DFT results

With PBEsol, we obtain for ReSnS2Te2 (space group No. 44) a mean atomic volume of 27 A^3/atom.
Calculations on calcium manganese selenide (CaMn2Se4) (space group No. 227) with MACE-MPA-0 (machine-learned potential) yield an arithmetic mean of the Voigt and Reuss shear moduli of 6.21 GPa, a VRH-averaged elastic modulus E of 18.01 GPa, a C11 of 60.75 GPa, a C12 of 59.10 GPa and a C44 of 16.95 GPa.
Calculations on Mg4SnSiO8 (space group P3m1) (+1% uniaxial strain along [0001]) with revTPSS yield a computed bandgap of 2.9 eV.
With GFN1-xTB (tight binding), we obtain for Al4PAs2Sb (space group No. 25) a mean atomic volume of 22 A^3/atom.
Calculations on magnesium zinc oxide (MgZn4O8) (space group No. 216) with SCAN (remark: doubtful) yield a DOS near E_F (about ±0.4 eV) of 1.222 states/eV per atom.
Calculations on AlCu intermetallic (space group No. 59) (+3.6% biaxial strain parallel to (010), zero out-of-plane strain) with r2SCAN yield a DOS near E_F (about ±0.2 eV) of 0.260 states/eV per atom, a mean magnitude of the group velocity on the Fermi surface of 8.676 10⁵ m/s, a strain-induced change in total energy of 27.06 meV/atom and a half-trace of the in-plane stress tensor (compression negative) of 8.451 GPa.
Calculations on silver sulfide (Ag2S) (space group No. 63) (+1.2% biaxial strain parallel to (100)) with PBEsol yield a strain-induced change in total energy of 0.136 meV/atom and a half-trace of the in-plane stress tensor (compression negative) of 0.148 GPa.
With rigid-ion Morse (force field), we obtain for tetragonal BaTiO3 (space group P4mm) (+3% biaxial strain in the (110) plane) (remark: doubtful) a strain-induced change in total energy of 23.47 meV/atom and a half-trace of the in-plane stress tensor (compression negative) of 9.306 GPa.
Calculations on a sheet of manganese bismuth telluride (MnBi2Te4) with PBEsol yield a computed bandgap of 0.5 eV.
With vdW-DF2, we obtain for Ga4TeSeS2 (space group P3m1) (remark: doubtful: the gap is so narrow that the bands may be inverted) an average electron effective mass of 0.12 m0.
Calculations on AlB5P6 (space group No. 38) with GFN1-xTB (tight binding) yield a mean atomic volume of 18 A^3/atom.
Calculations on Ag2PdP2O7 (space group No. 15) (+1% biaxial strain parallel to (010)) with LDA yield a computed bandgap of 1.1 eV.
With LDA, we obtain for thallium aluminum antimonide (TlAlSb2) (space group No. 115) ([100], [001] shear strain component = +3%) a strain-induced change in total energy of 2.492 meV/atom and a stress in shear of 0.829 GPa.
With SCAN, we obtain for barium hafnium lead oxide (Ba2HfPbO6) (space group No. 123) (+1.5% biaxial strain parallel to (001), zero out-of-plane strain) (remark: doubtful) a hole effective mass m_h* harmonically averaged over directions of 1.572 m0.
With GFN1-xTB (tight binding), we obtain for MgTi4O8 (space group R-3m) (+1% biaxial strain in the (0001) plane) a mean atomic volume of 10 A^3/atom.
Calculations on calcium tin cadmium oxide (CaSnCdO3) (space group No. 99) with rev-vdW-DF2 yield a crystal density of 5.405 g/cc, a nearest-neighbor distance averaged over all atoms of 2.244 angstrom, a cell length a of 4.117 angstrom, a lattice parameter c of 11.57 angstrom and a ⟨d_NN⟩ (Cd site, 4-fold coordination) of 2.219 angstrom.
With rev-vdW-DF2, we obtain for manganese ruthenium phosphide (MnRuP2) (space group No. 11) (-4.5% biaxial strain parallel to (100)) a DOS near E_F (about ±0.2 eV) of 0.362 states/eV per atom, a strain-induced change in total energy of 66.74 meV/atom and a half-trace of the in-plane stress tensor (compression negative) of -20.32 GPa.
Calculations on Fe2IrNi2 (space group R-3m) with LDA (remark: not the ground state) yield a DOS near E_F (about ±0.2 eV) of 1.161 states/eV per atom, a spin polarization near E_F of -15.50 % and a largest local spin magnetic moment μ_spin of 2.243 μ_B.
With PBE, we obtain for Li2MnCoP2 (space group P-4m2) (-0.5% biaxial strain in the (001) plane) a DOS near E_F (about ±0.2 eV) of 0.552 states/eV per atom, a strain-induced change in total energy of 0.378 meV/atom and a half-trace of the in-plane stress tensor (compression negative) of -0.934 GPa.
When LaFeO3 (Pnma) at ambient pressure is measured, the ordered moment is 4.6 μB (for Fe). With PW91, we obtain for cubic LaFeO3 (5 GPa) (remark: doubtful) a largest local spin magnetic moment μ_spin of 2.358 μ_B.
Calculations on AlSn intermetallic (space group No. 156) with rSCAN yield a mean atomic volume of 22 A^3/atom.
Calculations on HfTi7Si7Ge (space group No. 6) with PET-OMat-S (machine-learned potential) yield a bulk elastic modulus of 143 GPa.
Calculations on GaAlN2 (space group P3m1) (-1% biaxial strain in the (11-20) plane) with PBE+D3 yield a mean atomic volume of 11 A^3/atom.
With PET-MAD-S 1.6 (machine-learned potential), we obtain for In4S3Se3 (space group No. 155) (-2.4% biaxial strain parallel to (10-10)) (remark: without LO-TO splitting) a highest phonon wavenumber at q = 0 (without LO–TO splitting) of 308 1/cm.
As measured, MoO3 (Pnma) has a band gap of 2.9 eV (crystalline). Calculations on MoO3-II (space group P21/m) with r²SCANh yield a computed bandgap of 2.9 eV.
With PET-OMat-S (machine-learned potential), we obtain for Cu2HgGeTe4 (space group No. 121) (4 GPa) a mean atomic volume of 27 A^3/atom.
With PBE+D3(BJ), we obtain for HfTaSi2O8 (space group No. 12) (remark: doubtful) a DOS near E_F (about ±0.4 eV) of 0.088 states/eV per atom.
With GW (G₀W₀@PBE), we obtain for CaTiO2Te (space group No. 123) a computed bandgap of 1.3 eV.
With GFN1-xTB (tight binding), we obtain for a sheet of Nb3S4Se2 a DOS near E_F (about ±0.2 eV) of 1.511 states/eV per atom.
With MACE-MPA-0 (machine-learned potential), we obtain for indium gallium aluminum oxide (InGaAl2O6) (space group No. 8) (uniaxial strain ε = +0.5% along [100]) a mean atomic volume of 12 A^3/atom.
Calculations on tantalum niobium nitride (Ta2NbN3) (space group No. 189) ([1-100], [11-20] shear strain component = +4.5%) with PBEsol yield a DOS near E_F (about ±0.2 eV) of 0.131 states/eV per atom, a strain-induced change in total energy of 11.23 meV/atom and a stress in shear of 7.150 GPa.
As measured, LiCl (phase not stated) has a band gap of 9.4 eV (minimum gap). With rev-vdW-DF2, we obtain for lithium chloride (LiCl) (space group No. 216) a computed bandgap of 5.8 eV.